Formula	Space group	System	Functional	Result
Ti2TaRu4Al	P4/mmm	Fe substituting for Ru, 1 in 16	r2SCAN+rVV10	density of states within about 0.4 eV of the Fermi level 0.168 states/eV per atom
Sc4Pb5Ge3	Cm	-	BLYP	calculated band gap 0.00 eV
trigonal ordered ZnS₀.₃₇₅Se₀.₃₇₅Te₀.₂₅	P3m1, No. 156	As_{Te} center (site 1 of 2), substitution level 1/6	r²SCAN	lattice constant a 3.984 Å; lattice constant c 26.34 Å; mean distance from the doped site to its 4 nearest neighbours 2.385 Å; change in volume per atom -1.300 %
orthorhombic Pd₃Cu₂Au₃	Amm2, No. 38	-	EAM (force field)	bulk modulus 163 GPa